- bare monoclinic-phase HfO2 (001) substrate, surface Hf atom (bonded to 4 O, and to 2 F of the adsorbate; 0.8 Å below the adsorbate-free surface's top heavy atom) beside reacted SiF4 (split into F3Si (on Hf and O) and F (on Hf)), at a coverage of 0.95/nm²: PBEsol ΔSCF on r2SCAN+rVV10 geometries (remark: its lab check passed, but had no case like this; the surface is metastable, as it has a lower form; its calibration, in a metal, may not carry over; other products may be lower; less sure for a transition metal in a compound) binding energy Eb of the hafnium 4f7/2 level with respect to the vacuum level of the surface without adsorbates (calibrated to one measured line) 22.08 eV